Calculated properties

| Compound | Theory | Remark | Energy of the substitutional S above the most stable state of S there [eV] | Energy of the pair of substitutional S and a vacancy on Ru sites above the most stable state of S there [eV] | Energy of the S interstitial or interstitialcy above the most stable state of S there [eV] |
|---|---|---|---|---|---|
| S diffusion in bulk Ru | DFT (PBEsol) | the same calculation in r2SCAN missed its lab check | 0.00 | 2.05 | 2.24 |